{"formula": "aqueous-phase [B(C6H5O7)(OH)]−", "case": "tetrahedral, singlet, ligand bound by 1 alcohol O and 2 carboxyl O, protonated at carboxyl O; ligand, in any protonation state: citrate", "xc": "ωB97M-V/SMD//B3LYP-D4 with no outer waters", "Wiberg bond order from B to the ligand's alcohol O": 0.72, "lowest Wiberg bond order from B to the ligand's carboxyl O": 0.62, "highest Wiberg bond order from B to the ligand's carboxyl O": 0.68, "Wiberg bond order from B to hydroxide": 0.93}
{"formula": "clean β-Si3N4(0001) surface", "case": "etch step Br2(g) → Br (on 1 N and 1 Si) + Br (on 1 Si) (Br2 breaking its Br-Br bond), periodic slab with a lateral area of 1.50 nm²", "xc": "r²SCAN+rVV10", "remark": "the surface is metastable, as it has a lower form; so low a frequency is only rough", "lower bound on the transition state's imaginary frequency [cm-1]": 51}
{"formula": "initial complex formed between RhCl3 and HBr in the gas phase before the oxidative-addition step that yields RhHBrCl3", "case": "singlet state", "xc": "ωB97M-V//ωB97X-D3(BJ)", "remark": "not checked against measurements; a ground state's spin is unsure", "enthalpy at 298 K relative to the separated reactants [kJ/mol]": -50.6}
{"formula": "monoclinic ZrO2", "sg": "P21/c", "case": "La on Zr's site next to Si on Zr's site, charge 0, spin 1/2, about C1 symmetry, nucleus: Si with 4 O at 1.63 to 1.69 Å, part of the defect, 3.07 Å from the atom with the most spin", "xc": "DD-PBE0 on HSE06 geometries", "remark": "a lower, rearranged state exists", "net spin on the atom (in its Voronoi cell) [electrons]": -0.002}
{"formula": "the aqueous cleavage of the Ta-N bond of TaO(OH)2-NHTaO(OH)2 (a cluster model of the oxidised surface of a nitride of Ta) by OH⁻", "case": "3 further explicit waters, etchant at 1 mol/L, hydrolysis", "xc": "r²SCAN-D4/SMD//B3LYP-D4", "remark": "this method missed its lab check; includes the metal's uptake of water; the metal may hold too few waters; forms with a further bridge, which can be much lower, were left out", "Gibbs energy of the reactant complex relative to the separated reactants (25 °C) [kJ/mol]": -166.2, "Gibbs energy of the transition state relative to the separated reactants (Ta-N breaks, 25 °C) [kJ/mol]": -128.6, "Gibbs energy of the product complex relative to the separated reactants (25 °C) [kJ/mol]": -207.7}
{"formula": "monoclinic HfO2", "sg": "P21/c", "case": "In on Hf's site next to Nb on Hf's site, net spin 1 μB at charge -1 and 2 μB at charge -2, in a metastable form at charge -1", "xc": "HISS", "remark": "the pair isn't bound at some charges; this method missed its lab check", "transition level above valence band (-1/-2) [eV]": 5.30, "transition level below conduction band (-1/-2) [eV]": 1.28}
{"formula": "gas-phase abstraction Co(acac)2 + Cl → Co(CH3C(O)CHC(CH2)O)(acac) + HCl", "case": "acac: acetylacetonate", "xc": "PBE0-D3(BJ)//ωB97X-D3(BJ)", "remark": "the same calculation in ωB97M-V missed its lab check on transition metals' reaction enthalpies", "reaction enthalpy at 298 K [kJ/mol]": -45.5}
{"formula": "α-cristobalite SiO2(101) at a hydroxyl coverage of 4.9 nm⁻² (one OH per silanol Si)", "case": "reaction O-H* + O-Sn(NMe2)3* → (O)2Sn(NMe2)2* + HNMe2 (later ligand exchange; following O-H* + Sn(NMe2)4 → O-Sn(NMe2)3* + HNMe2; the grafted Sn is bonded to one O of the surface), periodic cell with a 1.63 nm² cross section", "xc": "r²SCAN+rVV10", "remark": "this method missed its lab check on barriers; a higher saddle may lie on the way; the saddle covers only a later part of the step", "activation barrier [eV]": 0.09, "overall barrier (largest rise from any state to a later one, desorption included) [eV]": 0.32}
{"formula": "interstitial Ag in amorphous InGaZnO4", "case": "midgap Fermi level", "xc": "HSE06 on r²SCAN geometries", "remark": "not checked against measurements; a learned potential made the glass", "most stable charge state [e]": 1}
{"formula": "MoO2Cl2 on CH3-covered, Si-terminated Mo3Si(110) (CH3 coverage 7.4 nm⁻²)", "case": "simulation cell of 1.35 nm² in the surface plane", "xc": "r²SCAN+rVV10//rev-vdW-DF2", "remark": "the same calculation in rev-vdW-DF2 missed its lab check on clean surfaces; the surface itself rearranges; the layer rearranges into a higher form than its reference, and a lower one may exist; the layer has a lower arrangement that the search missed", "adsorption energy (negative if bound) [eV]": -1.64}
{"formula": "IrSi", "sg": "Pnma", "case": "Ar trapped at a vacancy of Si, Ar next to 6 Ir and 2 Si", "xc": "r2SCAN", "remark": "rough, from a coarse k-mesh", "relaxation volume [Å³]": 11.4}
{"formula": "a-InGaZnO (In:Ga:Zn = 1:3:6)", "case": "O atom (bonded to 1 Ga and 3 Zn at 1.88 to 2.10 Å) (the higher in coupling of 2 such), quenched structure 8, no defects", "xc": "r2SCAN", "remark": "such values missed their lab check; a learned potential made the glass", "quadrupole coupling C_Q of ¹⁷O [MHz]": 2.39, "field-gradient asymmetry η": 0.40}
{"formula": "NiSi2", "sg": "Fm-3m", "case": "Ni-site K (KNi), rich limits from the elemental reference phases or the onset of spontaneous vacancy formation, neglecting secondary compound phases", "xc": "optB86b-vdW on r²SCAN geometries", "remark": "not checked against measurements", "solution energy (Ni-rich, K from bulk K) [eV]": 7.64, "solution energy (Si-rich, K from bulk K) [eV]": 6.66}
{"formula": "Zr4Al3", "sg": "P6/mmm", "case": "randomly placed Zr atoms on Al sites, 6.2 per 100 lattice sites, or 14% of the Al sites", "xc": "PBEsol", "density [g/cm³]": 5.69, "volume change from the perfect crystal with as many sites (uncertain by 0.5 points or more) [%]": 2.6}
{"formula": "amorphous In-Zn-O with In:Zn = 1:3", "case": "O atom (bonded to 4 Zn; 2.84 Å from the defect) at an O vacancy with one H 3.2 Å away (charge -1; as H on metal; the missing O was bonded to 4 Zn; the metals nearest to the vacant site are Zn at 1.5 Å, Zn at 1.6 Å, Zn at 2.0 Å, Zn at 2.7 Å and Zn at 3.2 Å)", "xc": "LAK on r²SCAN geometries", "remark": "such values missed their lab check; a learned potential made the glass; it may ionize in a larger cell; metals trap two of the electrons, and in HSE06 such forms are almost never as stable as charge +1; the sign means little, as η is near 1", "quadrupole coupling C_Q of ¹⁷O [MHz]": -2.04}
{"formula": "Ru(10-10) with 1.1 Cl per nm² on its terrace", "case": "etch step *RuOCl2 + *Cl → RuOCl3(g) (the Ru is an adatom, and takes Cl from the terrace), 0.92 nm² cell", "xc": "transition-state theory on r²SCAN+rVV10", "remark": "not checked against measurements; r2SCAN+rVV10's magnetism here may be an artefact; the products lie above the transition state", "log10 of the rate constant of crossing the barrier in s⁻¹ (25 °C)": 3.2, "log10 of the rate constant of crossing the barrier in s⁻¹ (250 °C)": 7.3, "log10 of the rate constant of crossing the barrier in s⁻¹ (600 °C)": 9.5}
{"formula": "O interstitial near the amorphous HfO2/amorphous InGaZnO4 interface", "case": "in a-InGaZnO4, 0.7 Å from interface 1, nearest neighbours 1 In + 1 O (q = +1) and 1 Ga + 1 In + 1 Zn (q = -2)", "xc": "HSE06", "remark": "one site in one model; the defect moves or rebonds away from this site; its depth differs with its charge; this method missed its lab check", "isotropic O-17 hyperfine coupling of the atom with the most spin (charge state -1) [MHz]": -67.3}
{"formula": "free-standing (100) slab of polar orthorhombic (Pca21) ZrO2 with 6 cation layers", "case": "polar c axis, 1×2 surface cell (51 Å²), unpassivated, 2 Sc_Zr + 1 V_O per cell, Sc in the subsurface (second) cation layer", "xc": "one-shot HSE06 on r²SCAN+rVV10 orbitals and geometries", "remark": "not checked against measurements; includes a move of the O vacancy to the surface", "solution energy (taking up bixbyite Sc2O3 and giving off monoclinic ZrO2) [eV per Sc]": 0.400}
{"formula": "layer of (100)-oriented o-Hf0.5Zr0.5O2 with an amorphous SiO2 underlayer", "case": "Hf atom (bonded to 6 O at 1.97 to 2.40 Å; 3.1 Å from the defect's centre; 1.3 Å into the orthorhombic Hf0.5Zr0.5O2 from the interface) at an O vacancy with added N (charge +5; 1.4 Å into the amorphous SiO2 from the interface) in a stack", "xc": "PBEsol ΔSCF on HSE06 geometries", "remark": "atoms' shifts narrowly missed their lab check; one small model of the interface; the alloy is an ordered stand-in; includes a wider rearrangement of the stack; atoms move off their sites; a final state kept from drawing electrons into an empty level; the frozen core made Hf's shifts 21% too large in test molecules", "core-level Hf 4f binding-energy shift (relative to the same atom without the defect) [eV]": 0.99, "initial-state part of the Hf 4f shift (relative to the same atom without the defect) [eV]": 1.03, "final-state (screening) part of the Hf 4f shift (relative to the same atom without the defect) [eV]": -0.04}
{"formula": "4H-SiC", "case": "Si–Ti defect pair (SiC–TiSi), 4H polytype, charge +3, spin 1/2, on the quasi-cubic site of C and the quasi-cubic site of Si, about Cs symmetry, nucleus: Ti with 2 Si at 2.25 to 2.29 Å and 4 C at 2.33 to 2.63 Å, part of the defect and with the most spin", "xc": "r²SCAN on HSE06 geometries", "remark": "transition-metal guests' couplings missed their lab check; the ground state is unsure; much of the isotropic part may be the PAW potential's error; the orbital term is left out, and may be large; in a test radical the isotropic part was over 25% off the all-electron value", "isotropic ⁴⁷Ti hyperfine coupling a [MHz]": -1.51}
{"formula": "zinc-blende GaAs", "sg": "F-43m", "case": "Sc migration by the vacancy mechanism, path: the lowest for long-range travel, on Ga's site, paired with a vacancy of Ga, charge -3", "xc": "HSE06", "remark": "a rival form or path lies close; the same calculation in r2SCAN missed its lab check", "lowest principal value of the saddle's elastic dipole less the ground state's orientation average (positive if it expands the crystal) [eV]": -5.4, "middle principal value of the saddle's elastic dipole less the ground state's orientation average (positive if it expands the crystal) [eV]": 0.7, "highest principal value of the saddle's elastic dipole less the ground state's orientation average (positive if it expands the crystal) [eV]": 3.7}
{"formula": "clean Mo(110) surface", "case": "C atom (bonded to H, 2 C and Hf, and to Mo of the surface) of intact adsorbed HfCp(NMe2)3, adsorbate coverage of 0.89 per nm²", "xc": "r²SCAN ΔSCF on r²SCAN+rVV10 geometries", "remark": "not checked against measurements; partly dissociated, with a bond stretched by over 18%", "core-level C 1s binding-energy shift (relative to C bonded to H, 2 C and Hf in gaseous HfCp(NMe2)3, after adding the adsorbate-free surface's work function) [eV]": -1.30, "initial-state part of the C 1s shift (relative to C bonded to H, 2 C and Hf in gaseous HfCp(NMe2)3, after adding the adsorbate-free surface's work function) [eV]": 1.29, "final-state (screening) part of the C 1s shift (relative to C bonded to H, 2 C and Hf in gaseous HfCp(NMe2)3, after adding the adsorbate-free surface's work function) [eV]": -2.59}
{"formula": "the aqueous cleavage of the Si-N bond of Si(OSiH3)2(NH2)-NHSiH3 (a cluster model of silicon oxynitride) by F⁻ with NH4⁺", "case": "3 further explicit waters, etchant at 1 mol/L, its parts already together, associative path", "xc": "ωB97M-V/SMD//B3LYP-D4", "remark": "this method missed its lab check", "electronic energy of the product complex relative to the separated reactants [kJ/mol]": -101.7}
{"formula": "aqueous conversion of [Au(C3H3O4)(H2O)3]²⁺ (square planar, singlet, ligand bound by 1 carboxyl O, protonated at carboxyl O) to [Au(C3H4O4)(OH)(H2O)]²⁺ (square planar, singlet, ligand bound by 2 carboxyl O, protonated at carboxyl O ×2)", "case": "balanced by liquid water; ligand, in any protonation state: malonate", "xc": "LC-ωPBE-D3(BJ)/SMD//B3LYP-D4 with no outer waters", "remark": "not checked against measurements", "standard Gibbs energy change at 25 °C [kJ/mol]": 6.2}